First-principles data

With mBEEF, we obtain for a Pd substitutional on Si (site 3 of 3) in 6H-SiC (1 of 24 replaced) (remark: doubtful: it includes the strain energy of another functional's geometry) a substitution energy of 5.12 eV.

Calculations on a neutral vacancy on the W sublattice (site 1 of 2) in MoW (space group P4/nmm) (cell size N_atoms = 32) with DFT (PBEsol) yield a density of states within about 0.4 eV of the Fermi level of 0.546 states/eV per atom.

With r2SCAN meta-GGA, we obtain for a (11-20)-oriented surface of GdKS2 (space group R-3m) (8.1-Å-thick slab) a largest spin moment on one atom of 6.785 μB.

Calculations on a (100)-oriented surface of RbCl2 (space group I4/mmm) (11.2-Å-thick slab) with TASK yield an ionization potential of 5.75 eV.

Calculations on a neutral vacancy on the Fe sublattice (next to 6 Co and 6 Ni) in Ni3PtCo2Fe2 (space group Pmm2) (32-atom supercell, referenced to the pure elements) with PET-OMat-S (machine-learned potential) yield a formation energy of 2.15 eV.

With rSCAN, we obtain for a (010)-oriented surface of TlCs2Sb (space group P2_1/m) (7.1-Å-thick slab) an ionization potential of 2.36 eV.

With r2SCAN meta-GGA, we obtain for a Ga substitutional on Zn in zincblende ZnPo (1 of 16 replaced) (remark: doubtful: the k-mesh, or the interpolation on it, may be too coarse) a mean distance from the doped site to its 4 nearest neighbours of 2.780 Å.

Calculations on a neutral H interstitial in CdZn5S6 (space group R3) (24-atom cell, from the pure elements) with DFT-LDA yield a formation energy of 2.02 eV.

With MACE-MPA-0 (machine-learned potential), we obtain for a neutral Si-on-Ge antisite (next to 3 Si and 1 Sn) in SnSi2Ge3 (space group P63mc) (36-atom cell, from the pure elements) a formation energy of 0.02 eV.

With PET-OMAD-S (machine-learned potential), we obtain for InZnRhSr (space group R3m) (remark: without LO-TO splitting) a highest zone-center phonon of 204 cm-1.

Calculations on a neutral vacancy on the W sublattice (site 3 of 3) in W3NbS6Se2 (space group P3m1) (cell size N_atoms = 48) with r2SCAN meta-GGA yield a density of states within about 0.4 eV of the Fermi level of 0.349 states/eV per atom.

With r2SCAN meta-GGA, we obtain for Cd substituting for Hg in Hg2Mo2O7 (space group P2/c) (1 in 8) a substitution energy of -0.88 eV.

With WC, we obtain for a (010)-oriented surface of Zn4CdS2Te3 (space group Cm) (6.2-Å-thick slab) a calculated band gap of 2.10 eV.

Calculations on InFe2Y2 (space group P2/m) with r2SCAN meta-GGA yield a lattice constant a of 3.693 Å, a lattice constant b of 4.157 Å, a lattice constant c of 6.984 Å, a density of 6.483 g/cm³, a mean distance to the nearest neighbour of 2.570 Å and a mean distance from In to its 2 nearest neighbours of 2.879 Å.

With HSE06 hybrid DFT, we obtain for a Bi substitutional on As in La4Ge2As (space group I-42d) (1 of 4 replaced) a density of states within about 0.4 eV of the Fermi level of 0.628 states/eV per atom.

With DFT-LDA, we obtain for NiCo2W (space group I4/mmm) a density of states within about 0.2 eV of the Fermi level of 1.188 states/eV per atom and a mean Fermi velocity of 2.197 10⁵ m/s.